Calculated properties

optB88-vdW gives AlFeMnW (space group F-43m) (+2% equibiaxial strain in (001), other strain components zero) an average DOS within approximately ±0.2 eV of the Fermi level of 0.225 states/eV per atom, an average v_F of 2.101 10⁵ m/s, an E_strain of 17.20 meV/atom and an average in-plane stress (σ_xx + σ_yy)/2 (tensile > 0) of 10.55 GPa.
DFT-LDA predicts that Al3Rh2Nb (space group P4/mmm) (under biaxial strain of +2% in the (001) plane) has an average DOS within approximately ±0.2 eV of the Fermi level of 0.409 states/eV per atom, an E_strain of 9.582 meV/atom and an average in-plane stress (σ_xx + σ_yy)/2 (tensile > 0) of 5.482 GPa.
r2SCAN meta-GGA gives ZnAgAu2 (space group P4/mmm) (at a pressure of 9 GPa) an average DOS within approximately ±0.2 eV of the Fermi level of 0.247 states/eV per atom and an average v_F of 11.31 10⁵ m/s.
DFT-LDA predicts that CdSc2 (space group Cmcm) has an average DOS within approximately ±0.2 eV of the Fermi level of 1.275 states/eV per atom.
HISS predicts that WVNb (space group P-3m1) (shear strain of +3.6% between the [0001] and [1-100] directions) (remark: doubtful: it relaxed to a cell whose proportions differ from the given one's by over 8%) has an average DOS within approximately ±0.2 eV of the Fermi level of 0.747 states/eV per atom, an E_strain of 4.316 meV/atom and a shear stress of 2.586 GPa.
DFT-LDA gives Al2AgPd (space group P4/mmm) an average DOS within approximately ±0.2 eV of the Fermi level of 0.221 states/eV per atom and an average v_F of 11.38 10⁵ m/s.
SCAN predicts that Rh3CuNi4 (space group P4/mmm) (on the lattice of Rh3CuAl4) has an average DOS within approximately ±0.2 eV of the Fermi level of 0.893 states/eV per atom, a spin polarization near E_F of -72.30 % and a largest local spin magnetic moment μ_spin of 1.156 μB.
DFT-LDA predicts that AlCu2Nb (space group P4mm) has an average DOS within approximately ±0.2 eV of the Fermi level of 0.338 states/eV per atom and an average v_F of 6.050 10⁵ m/s.
r2SCAN meta-GGA predicts that GeSi6C (space group R3m) (uniaxially strained by +1.6% along [1-100]) has an average DOS within approximately ±0.2 eV of the Fermi level of 0.036 states/eV per atom, an E_strain of 2.351 meV/atom and a σ (uniaxial, tension positive) of 2.591 GPa.
r2SCAN meta-GGA gives Ru7Ir (space group Fmm2) an average DOS within approximately ±0.2 eV of the Fermi level of 0.755 states/eV per atom.
r2SCAN meta-GGA gives SnGe7C2 (space group I-4m2) (under biaxial strain of +2% in the (100) plane) (remark: doubtful) an average DOS within approximately ±0.2 eV of the Fermi level of 0.175 states/eV per atom.
TM gives Al3AgTi2 (space group Cmmm) an average DOS within approximately ±0.2 eV of the Fermi level of 0.483 states/eV per atom.